Simulation summary

Within r2SCAN+rVV10 with HSE06 band edges, substitutional fluorine on the oxygen site in AgCsO in I4/mmm is found to have a donor level (+1/0) above E_v of 1.81 eV, a donor ionization energy (+1/0) of 0.93 eV, an acceptor ionization energy (0/−1) of 1.99 eV and an acceptor level (0/−1) below E_c of 0.76 eV.

Ti on Ta's site in Mg2TaN3 in C2/m (in the growth that favours it most) was studied in r2SCAN with HSE06 band edges, where its energy of formation for net charge 0 with the electron chemical potential at the VBM equals 1.40 eV and its energy of formation for net charge -1 with the electron chemical potential at the VBM equals 1.41 eV.

alpha-BeBr2 (110) (Br-terminated, with Br and 2 Be beneath, from the bulk band edges) was studied in r2SCAN+rVV10, where its IP equals 7.30 eV.

Within r²SCAN, α-MgSO4 (111) (terminated by half a plane of Mg, with O, 2 O, S and MgO beneath, from the bulk band edges) is found to have an IP of 8.39 eV.

Within r2SCAN with HSE06 band edges, a zirconium vacancy in cubic perovskite ZrBaO3 (growth conditions most conducive to defect formation) is found to have a defect formation energy at mid-gap of 2.31 eV.

The (110) surface of VNiP in Pnma (ending in P over Ni) was studied in r²SCAN, where its local magnetic moment of the topmost V atoms equals 1.94 Bohr magnetons.

Ta6Mg3O11 (01-11) in P-3m1 (terminated by half a plane of Mg, with Ta4O5 beneath, from the bulk band edges) was studied in r²SCAN, where its conduction band minimum below the vacuum level equals 3.36 eV.

A complex of substitutional silicon on the germanium site and a germanium vacancy in hexagonal GeO2 was studied in r²SCAN (remark: Si_Ge–v_Ge(0) has rearranged away from the named sites; the host may rearrange around Si_Ge–v_Ge(0); Si_Ge–v_Ge can rearrange into a lower defect), where its metastable acceptor ionization energy (0/−1) equals 2.94 eV.